Computed values

Calculations on a surface Al atom (bonded to 3 N; 0.2 Å below the surface's top heavy atom; one of 6 alike) of bare AlN(10-10) with HSE06 ΔSCF on r2SCAN+rVV10 geometries (remark: its lab check passed, but had no case like this) yield an Al 2p3/2 CLS relative to the substrate component of 0.87 eV.

With PBEsol ΔSCF on r2SCAN+rVV10 geometries, we obtain for an Al atom (in CH3AlCl; bonded to C and Cl, and to 2 Ru of the surface) of reacted AlMeCl2 (split into CH3AlCl (on Ru) and Cl (on Al and Ru)) on bare (110) face of RuAl (coverage 1.00 × 10¹⁴ cm⁻²) (remark: its lab check passed, but had no case like this; other products may be lower) an Al 2p3/2 CLS relative to the substrate component of 1.19 eV.

Calculations on a surface Al atom (bonded to 6 O; 0.9 Å below the surface's top heavy atom; one of 7 alike) of hydroxylated α-Al2O3(0001), with 15.3 bridging OH per nm² with PBEsol ΔSCF on r2SCAN+rVV10 geometries yield an Al 2p3/2 CLS relative to the substrate component of -0.04 eV.

With r2SCAN ΔSCF on r2SCAN+rVV10 geometries, we obtain for a surface Al atom (bonded to 6 Ni and 3 Al, and to O of the adsorbate; 0.2 Å above the adsorbate-free surface's top heavy atom) beside intact adsorbed Ti(OMe)4 on bare (110) face of NiAl (coverage 1.08 × 10¹⁴ cm⁻²) (remark: its lab check passed, but had no case like this) an Al 2p3/2 CLS relative to the substrate component of 0.34 eV, an Al 2p3/2 CLS in the initial-state approximation, relative to the substrate peak of 0.31 eV and a final-state component of the Al 2p3/2 CLS (referenced to the substrate line) of 0.03 eV.